First-principles data

| compound | symmetry | system | method | remark | result | observed |
|---|---|---|---|---|---|---|
| NiAgAl2 | R3m | - | EAM (force field) | doubtful: it relaxed to a cell whose proportions differ from the given one's by over 8% | polycrystalline shear modulus in the Voigt-Reuss-Hill approximation 36.17 GPa; E_VRH 97.51 GPa; elastic modulus C11 168.0 GPa; elastic modulus C12 86.83 GPa; elastic modulus C13 74.76 GPa; elastic modulus C33 155.9 GPa | - |
| ordered Ga0.5Al0.5P | P3m1 | in the GaAlAs2 lattice | PBEsol | - | polycrystalline shear modulus in the Voigt-Reuss-Hill approximation 44.17 GPa; E_VRH 102.1 GPa; elastic modulus C11 113.4 GPa; elastic modulus C12 22.43 GPa; elastic modulus C13 11.75 GPa | - |
| Ba2HfPbO6 | P4/mmm | - | LDA | - | polycrystalline shear modulus in the Voigt-Reuss-Hill approximation 91.38 GPa; E_VRH 230.2 GPa; isotropic Poisson ratio (VRH) 0.260; vL (polycrystal) 5.708 km s⁻¹; vt (polycrystal) 3.252 km s⁻¹ | - |
| NiPd | P-6m2 | - | MACE-MPA-0 (machine-learned potential) | - | polycrystalline shear modulus in the Voigt-Reuss-Hill approximation 65.05 GPa; E_VRH 172.9 GPa; elastic modulus C11 259.6 GPa; elastic modulus C12 137.4 GPa; elastic modulus C13 105.1 GPa; elastic modulus C33 301.7 GPa | - |
| MgZn5Te6 | Cm | - | MACE-MPA-0 (machine-learned potential) | - | polycrystalline shear modulus in the Voigt-Reuss-Hill approximation 18.96 GPa; E_VRH 49.79 GPa | - |
| CsRbSnF6 | P3m1 | - | PET-MAD-S 1.6 (machine-learned potential) | - | polycrystalline shear modulus in the Voigt-Reuss-Hill approximation 14.27 GPa; E_VRH 36.51 GPa; elastic modulus C11 48.79 GPa; elastic modulus C12 20.73 GPa; elastic modulus C13 16.37 GPa; elastic modulus C33 44.30 GPa | - |
| Li2PdAl | F-43m | in the Li2AgAl lattice | PET-MAD-S 1.6 (machine-learned potential) | - | polycrystalline shear modulus in the Voigt-Reuss-Hill approximation 22.58 GPa; E_VRH 58.01 GPa; elastic modulus C11 61.82 GPa; elastic modulus C12 36.38 GPa; elastic modulus C44 33.14 GPa; isotropic Poisson ratio (VRH) 0.284 | - |
| 4H-Ge | - | - | r2SCAN | - | polycrystalline shear modulus in the Voigt-Reuss-Hill approximation 55.17 GPa; E_VRH 132.7 GPa; elastic modulus C11 154.1 GPa; elastic modulus C12 41.39 GPa; elastic modulus C13 26.29 GPa | Ge (Fd-3m): shear modulus 54.8 GPa; Ge (diamond, Fd-3m): Young's modulus 136 GPa (isotropic polycrystal average) |
| Ag3Zn3Ga2 | P-6m2 | - | MACE-MPA-0 (machine-learned potential) | - | polycrystalline shear modulus in the Voigt-Reuss-Hill approximation 18.04 GPa; E_VRH 49.71 GPa; elastic modulus C11 84.60 GPa; elastic modulus C12 51.51 GPa; elastic modulus C13 61.06 GPa; elastic modulus C33 104.6 GPa | - |
| ScGaO3 | R32 | - | PBEsol | - | polycrystalline shear modulus in the Voigt-Reuss-Hill approximation 83.24 GPa; E_VRH 219.3 GPa; elastic modulus C11 337.8 GPa; elastic modulus C12 161.7 GPa; elastic modulus C13 131.7 GPa | - |
| NaBiHf2O6 | R3 | - | MACE-MPA-0 (machine-learned potential) | - | polycrystalline shear modulus in the Voigt-Reuss-Hill approximation 68.63 GPa; E_VRH 172.9 GPa; elastic modulus C11 231.6 GPa; elastic modulus C12 93.27 GPa; elastic modulus C13 68.01 GPa; elastic modulus C33 175.4 GPa | - |
| ZnSiN2 | P-6m2 | - | SevenNet-0 (machine-learned potential) | - | polycrystalline shear modulus in the Voigt-Reuss-Hill approximation 49.77 GPa; E_VRH 137.5 GPa; elastic modulus C11 209.6 GPa; elastic modulus C12 170.6 GPa; elastic modulus C13 185.3 GPa; elastic modulus C33 257.9 GPa | - |
| SnSSe | P3m1 | in the GeSSe lattice | PBE+D3(BJ) | - | polycrystalline shear modulus in the Voigt-Reuss-Hill approximation 33.16 GPa; E_VRH 86.39 GPa; elastic modulus C12 63.40 GPa; elastic modulus C13 34.90 GPa; elastic modulus C33 83.42 GPa | - |
| Hf2SnSiO8 | I-4m2 | - | SevenNet-l3i5+D3(BJ) (machine-learned potential) | - | polycrystalline shear modulus in the Voigt-Reuss-Hill approximation 68.80 GPa; E_VRH 185.4 GPa; elastic modulus C11 345.8 GPa; elastic modulus C12 91.43 GPa; elastic modulus C13 133.7 GPa; elastic modulus C33 431.7 GPa | - |
| RbCeOSe | Pmm2 | - | MACE-MPA-0 (machine-learned potential) | - | polycrystalline shear modulus in the Voigt-Reuss-Hill approximation 10.68 GPa; E_VRH 27.30 GPa; isotropic Poisson ratio (VRH) 0.278; vL (polycrystal) 2.954 km s⁻¹; vt (polycrystal) 1.639 km s⁻¹; Debye temperature (elastic) 168.7 K | - |
| Al3As2Sb | C222 | - | SevenNet-l3i5 (machine-learned potential) | - | polycrystalline shear modulus in the Voigt-Reuss-Hill approximation 26.38 GPa; E_VRH 69.06 GPa; highest Γ-point phonon frequency of the simulation cell 343.3 cm-1; energy relative to the ordered I-4m2 structure 4.681 meV atom⁻¹; isotropic Poisson ratio (VRH) 0.309; Vickers hardness (empirical model) 3.983 GPa | - |